Calculated properties

Calculations on Y5As4P (I4/m) with r²SCAN yield a Drude plasma frequency in the a direction of 1.7 eV and an ωp (E ∥ c) of 1.7 eV.
Calculations on Hf2Pt2AlSb (I-42d) with r²SCAN (remark: signs depend on the cell's orientation) yield a piezoelectric stress coefficient e14 of -0.23 C/m² and a piezoelectric stress coefficient e36 of -0.18 C/m².